Calculated properties

ωB97M-V/SMD//B3LYP-D4 predicts that the first intermediate in the aqueous cleavage of the Si-O bond of Si(OH)3-OAl(OH)3⁻ (a cluster model of a silicate of Al) by acid hydrolysis with H3O⁺ (3 further explicit waters, etchant at 1 mol/L, associative path; at this point: adduct) has a WBI(Si–O_leaving) of 0.51, a q_IAO(central Si) of 1.89 e and an IAO charge q(O) of the leaving atom of -0.88 e.
r²SCAN-D4//ωB97X-D3(BJ) gives the gas-phase dissociative ionization e⁻ + PClBr2 → PClBr + Br⁺ + 2 e⁻ (remark: not checked against measurements) an Eth (thermochemical, 0 K) of 14.41 eV.
r²SCAN+rVV10 predicts that the reaction O-H* + BCl3 → O-BCl2* + HCl (first ligand exchange) on hydroxylated monoclinic ZrO2(-111), with 4.5 bridging OH per nm² (1.33 nm² cell) has a ZPE shift of the forward reaction barrier, from the adsorbed state of -0.03 eV, a zero-point energy correction to the transition-state energy relative to the separated reactants of 0.01 eV and a zero-point correction to E_ads before reaction of 0.04 eV.
r²SCAN on r²SCAN+rVV10 geometries predicts that a free-standing (001) film of 4 cation layers cut from polar orthorhombic (Pca21) HfO2 (polar axis c, 1×2 cell, with 1 × (O²⁻ added on the positive face and O²⁻ taken off on the negative face) per 52 Å² cell, faces named by its polarization as cut) (remark: not checked against measurements; the film left that phase as it relaxed, and what it became depends on the search; rough, as the bare film leaves this phase) has an energy of the modified slab minus that of the bare slab, per pair of charges added to the faces of 0.599 eV.